Computed values

Compound; Space group; Method; Remark; Mixing energy relative to PbS and PbTe in the Fm-3m structure [meV atom⁻¹]
ordered PbTe0.75S0.25; Pm-3m; PBEsol; doubtful: the cell and its end members may not have kept one structure; 58.42